DFT results

1. tetragonal Hf4RhCu [#123]: HSE12 density of states within about 0.4 eV of the Fermi level 0.431 states/eV per atom
2. triclinic Pd8Si2S [#2], neutral silicon vacancy, cell size N_atoms = 33: r²SCAN+D3(BJ) density of states within about 0.4 eV of the Fermi level 0.438 states/eV per atom
3. ScAu4 [C2/m], neutral Au vacancy, 30-atom cell: r²SCAN+rVV10 (remark: doubtful: the average over energy may be far from the value at the Fermi level itself, and can even change the other way) density of states within about 0.4 eV of the Fermi level 0.305 states/eV per atom
4. Ba2SrAu3Zn6Ga3 [Fmm2]: r²SCAN+D4 density of states within about 0.4 eV of the Fermi level 0.450 states/eV per atom